{"formula": "HfO2", "sg": "Pca21", "case": "C on O's site next to C on O's site, charge +1, spin 1/2, on the O site with 4 Hf at a mean 2.18 Å and the O site with 4 Hf at a mean 2.18 Å, about C1 symmetry, nucleus: O with 4 Hf at 2.11 to 2.33 Å, 3.48 Å from the atom with the most spin", "xc": "DD-PBE0 on HSE06 geometries", "remark": "the electron may be partly the host's own", "isotropic part of the ¹⁷O hyperfine tensor [MHz]": -13.3, "anisotropic ¹⁷O hyperfine coupling constant b (A∥ = a + 2b) [MHz]": -3.60, "¹⁷O quadrupole coupling constant [MHz]": -1.29, "spin density integrated over the atom's Voronoi cell [electrons]": 0.028}
{"formula": "ordered Hf₀.₅Zr₀.₅O₂", "sg": "Pc", "case": "tungsten–vacancy complex (W_{Hf}–V_{O}), polar orthorhombic phase, Hf and Zr in alternate (001) planes, charge +1, spin 1/2, on the O site with 2 Hf and 2 Zr at a mean 2.19 Å, about C1 symmetry, nucleus: O with 1 W at 2.03 Å, 1 Zr at 2.11 Å and 1 Hf at 2.12 Å, 2.03 Å from the atom with the most spin", "xc": "PBEsol on HSE06 geometries", "isotropic part of the ¹⁷O hyperfine tensor [MHz]": 2.73, "anisotropic ¹⁷O hyperfine coupling constant b (A∥ = a + 2b) [MHz]": -2.65, "¹⁷O quadrupole coupling constant [MHz]": -2.49, "spin density integrated over the atom's Voronoi cell [electrons]": 0.022}
{"formula": "quartz (SiO₂)", "sg": "P3₂21", "case": "nitrogen–sodium complex (N_{O}–Naᵢ), charge +1, spin 1/2, about C1 symmetry, nucleus: O with 2 Si at 1.60 to 1.62 Å, 2.68 Å from the atom with the most spin", "xc": "DD-PBE0 on HSE06 geometries", "isotropic part of the ¹⁷O hyperfine tensor [MHz]": -3.79, "anisotropic ¹⁷O hyperfine coupling constant b (A∥ = a + 2b) [MHz]": -6.01, "¹⁷O quadrupole coupling constant [MHz]": -5.21, "spin density integrated over the atom's Voronoi cell [electrons]": 0.030}
{"formula": "monoclinic ZrO₂", "case": "niobium–scandium complex (Nb_{Zr}–Sc_{Zr}), charge -1, spin 1/2, about C1 symmetry, nucleus: O with 3 Zr at 2.16 to 2.27 Å and 1 Nb at 2.17 Å, 2.17 Å from the atom with the most spin", "xc": "DD-PBE0 on HSE06 geometries", "isotropic part of the ¹⁷O hyperfine tensor [MHz]": 1.55, "anisotropic ¹⁷O hyperfine coupling constant b (A∥ = a + 2b) [MHz]": -3.80, "¹⁷O quadrupole coupling constant [MHz]": -1.12, "spin density integrated over the atom's Voronoi cell [electrons]": 0.035}
{"formula": "ZrSiO4", "sg": "I41/amd", "case": "F on O's site next to a vacancy of O, charge -2, spin 1/2, about Cs symmetry, nucleus: O with 1 Si at 1.73 Å and 2 Zr at 2.10 to 2.23 Å, 3.89 Å from the atom with the most spin, mean of 2 alike", "xc": "DD-PBE0 on HSE06 geometries", "isotropic part of the ¹⁷O hyperfine tensor [MHz]": -16.2, "anisotropic ¹⁷O hyperfine coupling constant b (A∥ = a + 2b) [MHz]": -1.18, "¹⁷O quadrupole coupling constant [MHz]": -2.86, "spin density integrated over the atom's Voronoi cell [electrons]": 0.010}
{"formula": "rutile TiO₂", "case": "substitutional chromium on the titanium site, charge 0, spin 1, about C2 symmetry, nucleus: O with 2 Ti at 1.93 to 1.96 Å and 1 Cr at 1.94 Å, 1.94 Å from the atom with the most spin, mean of 2 alike", "xc": "PBEsol on HSE06 geometries", "isotropic part of the ¹⁷O hyperfine tensor [MHz]": 2.13, "anisotropic ¹⁷O hyperfine coupling constant b (A∥ = a + 2b) [MHz]": 1.58, "¹⁷O quadrupole coupling constant [MHz]": -2.22, "spin density integrated over the atom's Voronoi cell [electrons]": 0.016}
{"formula": "alpha-Al₂O₃", "sg": "R-3c", "case": "fluorine–germanium complex (F_{O}–Ge_{Al}), charge -1, spin 1/2, about C1 symmetry, nucleus: O with 3 Al at 1.79 to 1.88 Å, 2.65 Å from the atom with the most spin", "xc": "r2SCAN on HSE06 geometries", "remark": "this charge is never the stable one; in a test radical the isotropic part was over 25% off the all-electron value", "isotropic part of the ¹⁷O hyperfine tensor [MHz]": -40.4, "anisotropic ¹⁷O hyperfine coupling constant b (A∥ = a + 2b) [MHz]": -5.21}
{"formula": "tetragonal SrTiO3", "sg": "I4/mcm", "case": "Ru on Ti's site, charge +2, spin 1, about C1 symmetry, nucleus: O with 1 Ru at 1.86 Å, 1 Ti at 2.16 Å and 2 Sr at 2.70 to 2.74 Å, 1.86 Å from the atom with the most spin, mean of 2 alike", "xc": "PBEsol on HSE06 geometries", "remark": "some of the distortion may be the host's own", "isotropic part of the ¹⁷O hyperfine tensor [MHz]": -1.29, "anisotropic ¹⁷O hyperfine coupling constant b (A∥ = a + 2b) [MHz]": -9.68, "¹⁷O quadrupole coupling constant [MHz]": 2.66, "spin density integrated over the atom's Voronoi cell [electrons]": 0.112}
{"formula": "MgO", "case": "lithium–hydrogen complex (Li_{Mg}–Hᵢ), charge -1, spin 1/2, about C3v symmetry, nucleus: O with 6 Mg at 2.07 to 2.14 Å and 1 H at 2.28 Å, 2.28 Å from the atom with the most spin", "xc": "r2SCAN on HSE06 geometries", "remark": "this charge is never the stable one; in a test radical the isotropic part was over 25% off the all-electron value", "isotropic part of the ¹⁷O hyperfine tensor [MHz]": -29.6, "anisotropic ¹⁷O hyperfine coupling constant b (A∥ = a + 2b) [MHz]": -6.09}
{"formula": "rutile GeO2", "sg": "P42/mnm", "case": "Cu on Ge's site, charge -2, spin 1/2, about C2h symmetry, nucleus: O with 2 Ge at 1.80 to 1.81 Å and 1 Cu at 2.00 Å, 2.0 Å from the atom with the most spin, mean of 2 alike", "xc": "r2SCAN on HSE06 geometries", "remark": "in a test radical the isotropic part was over 25% off the all-electron value", "isotropic part of the ¹⁷O hyperfine tensor [MHz]": -35.7, "anisotropic ¹⁷O hyperfine coupling constant b (A∥ = a + 2b) [MHz]": -8.03}
{"formula": "hexagonal La₂O₃", "sg": "P-3m1", "case": "substitutional zinc on the lanthanum site, charge -2, spin 1/2, about Cs symmetry, nucleus: O with 5 La at 2.38 to 2.90 Å, 3.13 Å from the atom with the most spin, mean of 3 alike", "xc": "r2SCAN on HSE06 geometries", "remark": "this charge is never the stable one; in a test radical the isotropic part was over 25% off the all-electron value", "isotropic part of the ¹⁷O hyperfine tensor [MHz]": -23.2, "anisotropic ¹⁷O hyperfine coupling constant b (A∥ = a + 2b) [MHz]": -4.09}
{"formula": "β-Ga2O3", "sg": "C2/m", "case": "Cd on Ga's site, charge 0, spin 1/2, on the Ga site with 6 O at a mean 2.00 Å, about C1 symmetry, nucleus: O with 2 Ga at 1.80 to 1.81 Å and 1 Cd at 2.11 Å, 3.19 Å from the atom with the most spin", "xc": "r2SCAN on HSE06 geometries", "remark": "in a test radical the isotropic part was over 25% off the all-electron value", "isotropic part of the ¹⁷O hyperfine tensor [MHz]": -8.47, "anisotropic ¹⁷O hyperfine coupling constant b (A∥ = a + 2b) [MHz]": -6.98}